1. trigonal Na$_{2}$SnF$_{6}$ (sodium hexafluorostannate) [P$\bar{3}$1m]: DFT-HSE06 calculated band gap 7.72 eV
2. orthorhombic In$_{2}$TlMn$_{3}$Ti$_{6}$ [Cmmm]: BEEF-vdW DOS near E$_{F}$ (about ±0.4 eV) 0.686 states/eV per atom, alloy formation enthalpy from the P4/mmm parent compounds Ti$_{2}$MnIn and Ti$_{2}$MnTl 1.540 meV atom⁻¹